Computed values

Y₃GaO₆ [Cmc2₁, orthorhombic] / r2SCAN / isochoric specific heat at 298 K 0.454 J/(g K)
FrClF₄ [C2/c, monoclinic] / r2SCAN / isochoric specific heat at 298 K 0.392 J/(g K)
FeTiO₃ [P1, triclinic] / r2SCAN+U / isochoric specific heat at 298 K 0.628 J/(g K)
TlTbS₂ [R3̄m, rhombohedral] / r2SCAN+rVV10 / isochoric specific heat at 298 K 0.221 J/(g K)
Sr₅Sb₃F [I4/mcm, tetragonal] / r2SCAN+rVV10 / isochoric specific heat at 298 K 0.264 J/(g K)
PbBrCl [Pnma, orthorhombic] / r2SCAN+rVV10 / isochoric specific heat at 298 K 0.226 J/(g K)
Cs₂CeCl₆ [P3̄m1, trigonal] / r2SCAN+rVV10 / isochoric specific heat at 298 K 0.349 J/(g K)
SiTe [Cmc2₁, orthorhombic] / r2SCAN+rVV10 / isochoric specific heat at 298 K 0.286 J/(g K)
Mg3MnTe4 [Pmn21] / r2SCAN+rVV10 / isochoric specific heat at 298 K 0.295 J/(g K)
Cs₂GeCl₆ [Fm3̄m, cubic] / r2SCAN+rVV10 / isochoric specific heat at 298 K 0.385 J/(g K)
NaGaGe2O6 [C2/c] / r2SCAN / isochoric specific heat at 298 K 0.550 J/(g K)
K₂BaTa₂O₇ [I4/mmm, tetragonal] / r2SCAN / isochoric specific heat at 298 K 0.355 J/(g K)
PbZr₃O₈ [I4̄2m, tetragonal] / r2SCAN / isochoric specific heat at 298 K 0.380 J/(g K)
NiV(BO3)2 [P-1] / r2SCAN+U / isochoric specific heat at 298 K 0.672 J/(g K)
Mg(XeF₂)₂(AsF₆)₂ [Pbam, orthorhombic] / r2SCAN+rVV10 / isochoric specific heat at 298 K 0.563 J/(g K)
orthorhombic Pr₂SiO₄Te / r2SCAN / isochoric specific heat at 298 K 0.306 J/(g K)
Y3AlO6 [Cmc21] / r2SCAN / isochoric specific heat at 298 K 0.486 J/(g K)
Na₄CdP₂ [R3̄m, rhombohedral] / r2SCAN+rVV10 / isochoric specific heat at 298 K 0.617 J/(g K)
K₂MnTe₂ [Ibam, orthorhombic] / r2SCAN+rVV10 / isochoric specific heat at 298 K 0.313 J/(g K)
Mg₂HgTe₃ [Cc, monoclinic] / r2SCAN+rVV10 / isochoric specific heat at 298 K 0.226 J/(g K)
MnFeTi(PO4)3 [R3c] / r2SCAN+U / isochoric specific heat at 298 K 0.665 J/(g K)
Pr2Cu2O5 [Pbam] / r2SCAN / isochoric specific heat at 298 K 0.382 J/(g K)
Y4N2SeS2 [C2/m] / r2SCAN / isochoric specific heat at 298 K 0.371 J/(g K)
BaGeB₂Se₆ [P1, triclinic] / r2SCAN / isochoric specific heat at 298 K 0.309 J/(g K)